{"compound": "low-density amorphous structure of InGaZnO₄ at 5.53 grams per cubic centimetre", "system": "O atom (bonded to 1 In, 2 Ga and 1 Zn; to 1 In, 1 Ga and 1 Zn without the defect; 2.29 Å from the defect) at interstitial H (charge -1; as a hydroxyl; nearest metals Ga at 2.4 Å, Zn at 2.5 Å, Ga at 2.7 Å, In at 2.9 Å and Zn at 3.0 Å)", "method": "DFT-r2SCAN", "remark": "not checked against measurements; a learned potential made the glass; metals trap two of the electrons, and in HSE06 such forms are almost never as stable as charge +1; includes a lasting rearrangement of the glass; without the cell's charged background, about 0.2 eV higher per unit of positive charge; with the core hole its sign may differ", "O 1s BE shift (initial state only) vs. mean O BE of the defect-free film [eV]": -0.44, "O 1s BE shift (initial state only, same atom, defective minus pristine) [eV]": 0.00}